[DFT (r2SCAN)] triclinic Cs4H4Te2O10·10H2O (P-1): shortest H–O distance = 0.97 Å, shortest Te–O distance = 1.86 Å, shortest Cs–O distance = 2.95 Å
[DFT (r2SCAN)] Sr2Pt6GaGe (C2/m): DOS at EF with SOC = 0.33 per eV per atom
[r2SCAN+rVV10] monoclinic RbCuHfSe3 (P21/m): electron effective mass along b = 0.26 m_e, electron effective mass me* at 7° from a = 1.6 m_e, electron effective mass at 7° from the normal to the ab plane = 10 m_e
[DFT (r2SCAN)] orthorhombic Lu5Re2C7 (Cmmm): density of states at the Fermi energy = 0.19 per eV per atom
[DFT (r2SCAN)] tetragonal CaMg8Al4 (I4/mmm): imaginary dielectric function ε2 (interband only) at 3 eV = 6.9, imaginary dielectric function ε2 (interband only) at 5 eV = 1.8
[DFT (r2SCAN)] orthorhombic Tl2Ra2Ca2Cu3O10 (Imm2): average volume per atom = 14.6 Å³ per atom
[r2SCAN+U] rhombohedral Yb6NpO12 (R-3): local magnetic moment on Yb = 0.91 μ_B, local magnetic moment on Np = 1.06 μ_B
[DFT (r2SCAN)] BaSrAgAu (Amm2): real permittivity ε′ at 633 nm = -4.3, imaginary dielectric function ε2(633 nm) = 7.9